LaCuSi3 (lanthanum copper silicide) (space group I4mm) by anisotropic Eliashberg theory in r2SCAN → superconducting temperature by anisotropic Eliashberg theory in r2SCAN 4.7 K
Ni-Cu-Al compound NiCu4Al5 (space group C2/m) by anisotropic Eliashberg theory in r2SCAN → superconducting temperature by anisotropic Eliashberg theory in r2SCAN 0.0 K
Ti4TaN5 (space group I4/m) by anisotropic Eliashberg theory in r2SCAN → superconducting temperature by anisotropic Eliashberg theory in r2SCAN 15.3 K
Pr4TmPb3Ge (praseodymium thulium lead germanide) (space group Cmc21) by anisotropic Eliashberg theory in r2SCAN → superconducting temperature by anisotropic Eliashberg theory in r2SCAN 0.2 K
SrCa3Al3Si5 (strontium calcium aluminum silicide) (space group P3m1) by anisotropic Eliashberg theory in r2SCAN → superconducting temperature by anisotropic Eliashberg theory in r2SCAN 8.1 K
ordered Zr0.5Ti0.5N (space group R-3m) by anisotropic Eliashberg theory in r2SCAN → superconducting temperature by anisotropic Eliashberg theory in r2SCAN 13.0 K
Hf-Nb-Mo compound HfNb6Mo5 (space group P3m1) by anisotropic Eliashberg theory in r2SCAN → superconducting temperature by anisotropic Eliashberg theory in r2SCAN 3.9 K
PdAuH (palladium gold hydride) (space group R3m) by anisotropic Eliashberg theory in r2SCAN → superconducting temperature by anisotropic Eliashberg theory in r2SCAN 0.0 K